{"compound": "Cu2Sn3Pb", "space_group": "Pn-3m, cubic", "method": "DFT (PBEsol)", "atomic volume [Å^3/atom]": 22}